DFT results

Q: What does r²SCAN give for tetragonal CaMn$_{4}$Si$_{2}$ [P4$_{2}$/mnm]?
A: The mean E$_{vac}$ for a set of vacancies is 1.87 eV.

Task: estimate the r2SCAN+D4 result for HfS3 [P21/m].
Answer: density ρ 5.52 g cm⁻³ and decomposition energy ΔE$_{d}$ (compound minus competing phases) -32 meV/atom
Experiment gives it a density of 5.7 g/cm³.

Task: estimate the r²SCAN result for hexagonal InHf$_{4}$N$_{3}$ [P6$_{3}$/mmc].
Answer: density ρ 12.81 g cm⁻³, decomposition energy ΔE$_{d}$ (compound minus competing phases) 6 meV/atom, cohesive energy of the solid 6.86 eV per atom and density of states at the Fermi energy 0.22 per eV per atom

Task: estimate the r2SCAN+rVV10 result for Bi4InSe7 [P3m1].
Answer: modulus of rigidity 19 GPa and Young's modulus 48 GPa

Q: What does r²SCAN give for orthorhombic K$_{3}$Au$_{4}$(010) surface [Cmcm]?
A: The DFT-r2SCAN adsorption energy of atomic hydrogen is -0.10 eV, the ΔE_OOH* (r2SCAN) is 2.547 eV and the ΔE(H*) − ΔE(OOH*) computed with r2SCAN is -2.65 eV.

Q: What does r²SCAN give for rhombohedral Nd$_{3}$BiO$_{6}$ [R-3]?
A: The E$_{form}$ is -3.0 eV per atom.

Q: What does r2SCANh give for cubic Pb$_{8}$Zr$_{7}$MoO$_{24}$ [Pm-3m]?
A: The density ρ is 8.15 g cm⁻³.

Q: What does a calculation of effective masses (r2SCAN on HSE06's structure, without spin-orbit coupling) give for trigonal GaAlN$_{2}$ [P3m1]?
A: The energy of the lowest opposite-spin conduction state above the conduction band minimum is 0.00 eV, the CB to CB+1 separation ΔE at the CBM k-point is 2.84 eV, the minimum splitting between the top two valence bands near the VBM is 0.00 eV, the hole effective mass in the lightest direction is 1.35 m₀, the hole effective mass in the heaviest direction is 3.31 m₀ and the energy separation between the VBM and the opposite-spin valence band edge is 0.00 eV.